At the r2SCAN level, Mn2FeGe [I4/mmm] shows a volume of 13 Å³/atom.

According to r2SCAN, Pa3NbS4 [R-3m] has a shear modulus of 35 GPa and a Young's modulus of 94 GPa.

According to r2SCAN, MgS7Tm4 [Cm] has a volume of 21 Å³/atom.

At the r2SCAN level, Co2Fe3La2Ni12 [R-3m] shows a density of 8.42 g/cm³, a cohesive energy of 4.73 eV/atom and a states at Fermi level of 0.668 per eV per atom.

According to r2SCAN, dicobalt phosphide [P4/nmm] has a magnetic moment of 0.0 μB/atom.

At the r2SCAN level, AuGa3Pt2U3 [P-62m] shows a magnetic moment of 0.9 μB/atom.

According to r2SCAN+rVV10, Cs3PS3 [R3m] has a bulk modulus of 18 GPa.

As measured, VO2 (monoclinic, P21/c) has an optical gap of 0.62 eV (semiconducting phase, just below the 340 K transition, optical measurements). According to HSE06, vanadium dioxide [Pca21] has a calculated band gap of 2.2 eV.

According to r2SCAN+rVV10, AcGeN [P21/c] has a formation energy of -0.9 eV/atom.

At the r2SCAN+U+rVV10 level, MnTcI6 [P312] shows a magnetic moment of 0.0 μB/atom.

According to r2SCAN, BaPd [Pnma] has a magnetic moment of 0.0 μB/atom.

At the PBEsol+DMFT at 600 K level, As2CoO6 [P-31m] (double counting: following, kelvin: 600) shows a magnetic ions' share of the states at the poorer edge of that gap of 19 %.